r²SCAN run on B2O3 in R-3c, (0001) surface finished: surface formation energy = 0.06 J m-2 [measured: B2O3 (phase not stated): mean surface energy 0.096 J/m² (solid)]
r²SCAN run on lithium molybdenum oxide (Li4MoO5) in P-1, (11-1)-oriented surface finished: surface formation energy = 0.64 J m-2
PBEsol run on TaSn2 in Fddd, (001) surface finished: surface formation energy = 1.24 J m-2
r²SCAN run on calcium rhodium telluride (CaRh3Te6) in P-31m, (2-1-12)-oriented surface finished: surface formation energy = 0.47 J m-2
r2SCAN+rVV10 run on HgZn2BeTe4 in I-42m, (001) surface finished: surface formation energy = 0.50 J m-2
r²SCAN run on Zn3Si5C2N6 (111) in I-43m (remark: may be polar) finished: surface formation energy = 2.94 J m-2
r2SCAN+U+rVV10 run on copper titanium oxide (Cu3TiO4) in P2/m, (010)-oriented surface (remark: may be polar) finished: surface formation energy = 1.15 J m-2
r²SCAN run on barium tin oxide (Ba9Sn11O30) in P1, (120)-oriented surface (remark: may be polar) finished: surface formation energy = 1.14 J m-2